Simulation summary

Formula & System & Theory & Remark & Result \\
\hline
2H-aluminum nitride & Y replacing Al next to Ca replacing Al (YAl–CaAl), charge +1, spin 1, about Cs symmetry, nucleus: Y with 5 N at 2.13 to 2.96 Å, part of the defect, 4.67 Å from the atom with the most spin & PBEsol on HSE06 geometries & the isotropic part lacks core polarization & isotropic ⁸⁹Y hyperfine coupling a 0.95 MHz; axial ⁸⁹Y hyperfine coupling b (A∥ = a + 2b) -1.05 MHz \\
α-Al₂O₃ (surface orientation (11̄02), no adsorbates) & ordered monolayer of the alcohol C8H18O (R-OH → RO* + H*, R = octyl, H* on a surface anion) & r2SCAN+rVV10 on rev-vdW-DF2 geometries & this kind of calculation missed its lab check & packing density with the lowest energy per molecule (out of 2.74 and 4.11) 4.11 molecules/nm² \\
bixbyite yttria & interstitial H atom next to Hf replacing Y (Hᵢ–Hf_Y), charge -1, spin 1/2, on the Y site with 6 O at a mean 2.28 Å, about C1 symmetry, nucleus: Y with 6 O at 2.27 to 2.36 Å, 3.81 Å from the atom with the most spin & r2SCAN on HSE06 geometries & hardly checked against measurements for such a metal; the orbital term is left out, and may be large; the isotropic part lacks core polarization & isotropic ⁸⁹Y hyperfine coupling a -28.7 MHz; axial ⁸⁹Y hyperfine coupling b (A∥ = a + 2b) -1.43 MHz \\
Rh in place of one Mo atom 4.6 Å below the Si-terminated hexagonal MoSi2(10-11) surface & - & rev-vdW-DF2 & this method missed its lab check on pure metals & substitution energy (Rh taken from solid Rh, Mo returned to solid Mo) 0.36 eV \\